Simulation summary

compound & case & functional & remark & energy of the transition state relative to the neutral site alone and HF in the gas [eV] \\
\hline
an O vacancy near the interface of Si4O5N2 on Si(001) & 0.8 Å into the amorphous Si4O5N2 from interface 1, total charge 0, reaction: among the atoms of Si-Si + HF, a step that breaks F-H and forms Si-F and Si-H & RPBE & one path at one site in one model; a more direct path may be much lower; an end point may not be fully relaxed; may include a change elsewhere in the stack; more than one step, with one saddle converged; not checked against measurements & 1.08 \\
regular Si-O bond near the interface of nitrided SiO2 on Si(001) & 0.9 Å into the amorphous SiO2 from interface 1, total charge 0, reaction: among the atoms of Si-O + HF, a step that breaks F-H and forms Si-F and O-H & HSE & one path at one site in one model; a more direct path may be much lower; not checked against measurements & 1.55 \\